Calculated properties

Crystal  Space group  System  Functional  Formation energy [eV]
KAgSe  P4/nmm  neutral Ag vacancy, 24-atom cell, from the pure elements  DFT (LDA)  0.52